First-principles data

compound	symmetry	case	functional	remark	result
MnPd5As	P4/mmm	neutral Pd vacancy (11-fold site), 28-atom cell	r²SCAN	-	average outward displacement of the defect's nearest neighbors -0.035 Å; maximum atomic displacement in the host lattice 0.056 Å
Fe3Ir8	C2/m	-	PET-OMat-S (machine-learned potential)	-	E_form -0.06 eV/atom
PtAu3	-	(11-20) film, about 7 Å thick ({110} on the underlying cubic axes), with Li for the outermost Au	HSE	-	calculated E_g 0.00 eV
ScHf2B6	P-31m	-	HSE	-	DOS within ~0.4 eV of E_F 0.126 states/eV per atom
IrPt2	P-3m1	-	r2SCAN+SOC	-	DOS within ~0.2 eV of E_F 1.391 states/eV per atom; mean Fermi velocity ⟨v_F⟩ 3.714 10⁵ m/s
LaAgOSe	P4/nmm	-	LDA	-	electron band mass 0.22 m₀
orthorhombic K8Au4P2BiSb	Imm2	-	LDA	-	electron band mass 0.34 m₀
tetragonal Mn2YbGe2	I4/mmm	neutral Yb vacancy defect, supercell size: 25 atoms	AM05	4f moments left out	DOS within ~0.4 eV of E_F 0.662 states/eV per atom; spin polarisation near the Fermi level -22.89 %; net spin magnetization integrated over the cell 20.09 μB; maximum atom-resolved spin moment 2.214 μB
monoclinic LaCaN4	C2	neutral La vacancy defect, 24-atom host supercell, chemical potentials taken from the elemental phases	GGA-PBEsol	-	energy of formation 4.34 eV
rhombohedral Nb5Ta2	R-3m	-	MACE-MPA-0 (machine-learned potential)	-	E_form 0.00 eV/atom
Sn2MgAs2	-	(11-20)-oriented slab, ~8 Å thick, indexed on the ordered crystal's axes, outermost Sn replaced by Pb	GGA-PBEsol	-	IP 4.47 eV
Ga2Al2AsSb3	Cm	(010) surface, 6.4 Å film	rMS-RPBEl	-	IP 4.85 eV